Relaxed structures from a DFT study of the aqueous cleavage of the Si-O bond of Si(CF3)(OH)2-OSiH3 (a cluster model of a low-k film or a silane's monolayer) by water (helped by H3PO4); 3 further explicit waters

They can include metastable forms and fragments. Learned potentials proposed many of the starting structures.

The reactants' complex (1 C, 3 F, 16 H, 11 O, 1 P and 2 Si atoms, singlet), relaxed in B3LYP-D4 in a continuum of water:
34
pbc="F F F"
O -0.881 -1.044 1.51
Si 0.537 -1.781 1.202
O 0.651 -2.245 -0.335
C 0.573 -3.437 2.189
F -0.456 -4.263 1.862
F 1.711 -4.153 1.987
F 0.485 -3.239 3.533
O 1.783 -0.927 1.757
Si 2.776 0.38 1.938
O -1.052 0.799 3.328
O -0.913 2.632 1.317
P -0.892 2.035 -0.042
O -1.825 0.769 -0.229
O -1.411 3.049 -1.106
O 0.567 1.572 -0.407
O -1.665 -0.341 -3.449
O 0.735 -0.338 -2.19
O -1.381 2.391 -3.574
H -0.939 -0.402 2.296
H 0.71 -1.574 -1.071
H 2.004 1.528 2.46
H 3.826 -0.002 2.909
H 3.395 0.718 0.637
H -0.262 0.857 3.888
H -2.364 -0.601 -2.827
H -0.973 1.549 2.685
H -1.568 0.005 0.358
H -1.376 2.77 -2.097
H -0.098 -0.377 -2.726
H -1.82 -0.868 -4.249
H 0.656 0.895 -1.15
H 1.473 -0.328 -2.819
H -1.497 1.411 -3.616
H -0.51 2.561 -3.967

The products' complex (1 C, 3 F, 16 H, 11 O, 1 P and 2 Si atoms, singlet), relaxed in B3LYP-D4 in a continuum of water:
34
pbc="F F F"
O 2.692 -2.132 1.405
Si 2.041 -1.001 0.44
O 0.851 -1.742 -0.374
C 3.368 -0.44 -0.852
F 2.893 0.514 -1.701
F 4.476 0.092 -0.271
F 3.804 -1.459 -1.638
O -0.426 -0.245 -2.095
Si 0.094 0.33 -3.564
O -0.531 -0.161 2.968
O -1.843 1.36 -0.555
P -2.837 0.86 0.441
O -3.148 -0.661 0.322
O -4.207 1.599 0.185
O -2.467 1.198 1.923
O -1.407 -2.224 1.293
O 0.566 2.397 0.183
O 1.614 0.311 1.287
H 3.294 -1.881 2.123
H -1.106 -1.681 2.056
H 1.114 -0.625 -4.048
H 0.677 1.687 -3.422
H -1.036 0.393 -4.524
H 0.315 0.057 2.51
H -0.373 -0.053 3.918
H -1.692 0.686 2.346
H -0.64 -2.214 0.681
H 0.353 -1.215 -1.071
H -1.002 0.345 -1.531
H -2.433 -1.323 0.695
H -0.328 2.087 -0.103
H 1.023 2.648 -0.635
H 1.239 1.142 0.831
H -4.939 1.349 0.775

An intermediate (1 C, 3 F, 16 H, 11 O, 1 P and 2 Si atoms, singlet), relaxed in B3LYP-D4 in a continuum of water:
34
pbc="F F F"
O -1.2 1.238 1.269
Si -1.424 0.336 -0.103
O -0.14 -0.382 -0.849
C -1.53 1.938 -1.233
F -0.438 2.761 -1.162
F -2.596 2.731 -0.911
F -1.682 1.661 -2.565
O -2.906 -0.224 -0.483
Si -4.44 -0.536 0.026
O 3.123 0.965 -0.306
O 1.317 -1.392 2.058
P 2.214 -2.255 1.084
O 2.58 -3.57 1.646
O 3.498 -1.405 0.757
O 1.38 -2.415 -0.246
O 1.561 0.794 -2.55
O -1.325 -1.288 1.207
O 1.578 1.131 1.96
H -1.403 0.828 2.124
H 0.671 1.405 1.714
H -5.38 -0.093 -1.029
H -4.597 -1.992 0.254
H -4.712 0.197 1.286
H 2.625 0.957 -1.159
H 0.777 -1.64 -0.48
H -0.437 -1.41 1.622
H 0.393 0.106 -1.531
H 1.457 -0.359 2.044
H 1.301 1.621 -2.989
H 1.881 0.214 -3.26
H 3.926 1.487 -0.46
H -1.551 -2.148 0.814
H 2.118 1.25 1.143
H 3.364 -0.509 0.309

An intermediate (1 C, 3 F, 16 H, 11 O, 1 P and 2 Si atoms, singlet), relaxed in B3LYP-D4 in a continuum of water:
34
pbc="F F F"
O -1.039 -0.98 0.899
Si -0.064 -1.911 -0.122
O -0.513 -3.438 -0.642
C 0.815 -2.669 1.518
F -0.032 -3.453 2.27
F 1.313 -1.756 2.407
F 1.88 -3.495 1.239
O -0.801 -1.238 -1.592
Si -1.521 -2.008 -2.867
O 3.181 4.75 1.218
O 0.62 2.361 -0.102
P 1.128 1.814 1.195
O 2.307 0.791 0.981
O 0.021 1.119 2.062
O 1.684 2.889 2.168
O -3.164 0.719 0.085
O -1.18 1.286 -1.512
O 1.433 -1.201 -0.508
H -1.823 -0.536 0.512
H -0.309 -4.21 -0.097
H -1.924 -0.935 -3.811
H -0.586 -2.923 -3.565
H -2.736 -2.752 -2.46
H 3.969 4.382 0.784
H 2.059 -0.003 0.411
H -3.419 1.316 0.806
H 2.273 3.62 1.761
H -0.393 0.288 1.657
H -3.995 0.45 -0.339
H -0.942 0.289 -1.611
H -2.004 1.252 -0.933
H 2.736 5.268 0.527
H -0.435 1.728 -0.945
H 1.459 -0.812 -1.396

An intermediate (1 C, 3 F, 16 H, 11 O, 1 P and 2 Si atoms, singlet), relaxed in B3LYP-D4 in a continuum of water:
34
pbc="F F F"
O 2.878 -0.116 -1.458
Si 1.734 -0.212 -0.258
O 0.668 -1.493 -0.229
C 2.901 -1.124 1.06
F 3.998 -0.391 1.434
F 2.277 -1.446 2.236
F 3.415 -2.31 0.599
O 0.621 0.703 -1.505
Si 0.859 0.849 -3.174
O -0.234 0.586 2.91
O -1.455 1.756 -0.665
P -2.519 1.213 0.251
O -2.677 -0.294 0.272
O -3.877 1.909 -0.207
O -2.342 1.759 1.732
O -1.059 -1.578 1.72
O -1.462 -1.597 -1.844
O 1.497 1.039 0.829
H 3.711 -0.599 -1.365
H -0.739 -0.854 2.351
H 1.126 -0.477 -3.762
H 1.954 1.798 -3.455
H -0.421 1.39 -3.683
H 0.526 0.793 2.313
H 0.063 0.73 3.822
H -1.571 1.369 2.234
H -0.305 -1.675 1.048
H -0.054 -1.534 -0.918
H -0.284 1.105 -1.131
H -1.799 -1.101 1.159
H -2.028 -1.151 -1.17
H -1.812 -2.498 -1.913
H 1.079 1.848 0.498
H -4.669 1.604 0.268

An intermediate (1 C, 3 F, 16 H, 11 O, 1 P and 2 Si atoms, singlet), relaxed in B3LYP-D4 in a continuum of water:
34
pbc="F F F"
O 2.903 -0.121 -1.437
Si 1.753 -0.249 -0.246
O 0.685 -1.511 -0.265
C 2.894 -1.175 1.079
F 3.999 -0.459 1.459
F 2.253 -1.48 2.25
F 3.392 -2.371 0.629
O 0.644 0.712 -1.517
Si 0.893 0.868 -3.184
O -0.208 0.732 2.932
O -1.485 1.736 -0.629
P -2.517 1.222 0.315
O -2.685 -0.33 0.302
O -3.91 1.819 -0.125
O -2.323 1.689 1.796
O -1.14 -1.633 1.786
O -1.425 -1.586 -1.954
O 1.518 1.012 0.828
H 3.736 -0.607 -1.35
H -0.823 -0.953 2.419
H 1.171 -0.454 -3.774
H 1.992 1.819 -3.443
H -0.382 1.412 -3.702
H 0.533 0.849 2.288
H 0.097 1.079 3.784
H -1.487 1.356 2.278
H -0.392 -1.728 1.148
H -0.041 -1.528 -0.943
H -0.244 1.084 -1.148
H -2.065 -0.888 0.955
H -2.049 -1.186 -1.317
H -1.749 -2.49 -2.085
H 1.143 1.834 0.477
H -4.68 1.527 0.394
